{"compound": "wurtzite ZnO", "space_group": "P63mc", "system": "Sn on Zn's site, charge +1, spin 1/2, about C3v symmetry, nucleus: Zn with 4 O at 1.94 to 2.04 Å, 3.32 Å from the atom with the most spin, mean of 6 alike", "method": "r²SCAN on HSE06 geometries", "remark": "probably depends on the cell's size; the isotropic part lacks core polarization", "a_iso(⁶⁷Zn) [MHz]": 17.7, "⁶⁷Zn dipolar hyperfine coupling T (A∥ = a_iso + 2T) [MHz]": 0.21}
{"compound": "IGZO", "space_group": "P2/m, no. 10", "system": "pair made of a zinc-on-gallium antisite defect and a magnesium-for-zinc substitution, Ga and Zn ordered in rows, charge 0, spin 1/2, about C1 symmetry, nucleus: Zn with 4 O at 1.94 to 1.99 Å, part of the defect, 2.54 Å from the atom with the most spin", "method": "HSE06", "remark": "the isotropic part lacks core polarization", "a_iso(⁶⁷Zn) [MHz]": -19.0, "⁶⁷Zn dipolar hyperfine coupling T (A∥ = a_iso + 2T) [MHz]": 2.05}